Calculated properties

amorphous InGaZnO4 generated with a cooling rate of 3 K/ps, Zn atom (bonded to 4 O at 1.89 to 2.06 Å), non-defective cell, melt-quench realization 1
functional: LAK on r2SCAN geometries
remark: such values missed their lab check; a learned potential made the glass
⁶⁷Zn C_Q: -23.8 MHz